formula	symmetry	system	theory	remark	result
beta-gallium(III) oxide	#12	Sr substituting for Ga, Ga sublattice position coordinated by 6 O atoms, mean separation 2.00 Å, total spin magnetization 1 μB (charge state 0), 0 μB (charge state -1)	DFT-HSE06	the same atoms are lower as another defect; such values missed their lab check	full width at half maximum of the emission band at 0 K for electron capture at charge 0 0.61 eV
Si (silicon)	-	complex of substitutional Al and substitutional Pt, spin state with total moment 0 μB for defect charge +1 and 1 μB for defect charge 0	DD-r²SCAN	such values missed their lab check	emission FWHM at 0 K for hole capture in charge state 0 0.09 eV
beta-silicon carbide	-	vanadium substituting for Si, spin state with total moment 1 μB for defect charge 0 and 2 μB for defect charge -1	DFT-r2SCAN	one charge would lose its carrier to a band; such values missed their lab check	emission FWHM at 0 K for hole capture in charge state -1 0.39 eV
monoclinic hafnia	-	complex of N substituting for O and N substituting for O, O sites: CN = 3 to Hf, d$_{avg}$ = 2.08 Å, and CN = 3 to Hf, d$_{avg}$ = 2.08 Å, M = 2 μB (q = +2), 1 μB (q = +1)	DFT-r2SCAN	the spin is unsure; such values missed their lab check	full width at half maximum of the emission band at 0 K for electron capture at charge +2 0.53 eV
AlN (aluminum nitride)	-	As substituting for Al, spin state with total moment 0 μB for defect charge +2 and 1 μB for defect charge +1	DD-r²SCAN	one charge is never the lowest (negative U); such values missed their lab check	full width at half maximum of the emission band at 0 K for electron capture at charge +2 0.60 eV; emission FWHM at 0 K for hole capture in charge state +1 0.77 eV
alpha-aluminum oxide	#167	complex of F substituting for O and a missing O atom, spin-polarized, total moment 0 μB at charge state +3 and 1 μB at charge state +2, not the lowest-energy structure but a metastable one at charge state +2	DFT-r2SCAN	the pair isn't bound at some charges; such values missed their lab check	full width at half maximum of the emission band at 0 K for electron capture at charge +3 0.75 eV; emission FWHM at 0 K for hole capture in charge state +2 0.76 eV
GaAs (gallium(III) arsenide)	-	complex of a Ga antisite on the As site and a H interstitial defect, spin state with total moment 0 μB for defect charge +1 and 1 μB for defect charge 0	DFT-HSE06	the spin is unsure; such values missed their lab check	full width at half maximum of the emission band at 0 K for electron capture at charge +1 0.22 eV
β-silicon nitride	#176	complex of Hf substituting for Si and a missing N atom, N site surrounded by 3 Si atoms averaging 1.74 Å away, m$_{tot}$(q = -1) = 0 μB, m$_{tot}$(q = -2) = 1 μB, q = -1 not in its ground-state configuration	DFT-HSE06	such values missed their lab check	emission FWHM at 0 K for hole capture in charge state -2 0.50 eV